DFT results

- TiN, biaxially strained by +1.5% in the (001) plane: GFN1-xTB (tight binding) strain energy Es 5.587 meV/atom, avg. in-plane stress (+ = tension) 5.313 GPa
- K2Sn2CS in P3m1, +6.75% shear strain between [1-100] and [0001]: PET-MAD-S 1.6 (machine-learned potential) strain energy Es 2.969 meV/atom, shearing stress 0.345 GPa
- cubic Ba₂TiSnO₆ in No. 225, ε_biax = +2.4% in the (001) plane, all other strains zero: PBEsol strain energy Es 16.54 meV/atom, avg. in-plane stress (+ = tension) 8.186 GPa
- trigonal MgIn₂HfO₆ in No. 164, uniaxial [112̄0] strain of +1.5%: PET-MAD-S 1.6 (machine-learned potential) strain energy Es 1.205 meV/atom, uniaxial normal stress (compression negative) 2.026 GPa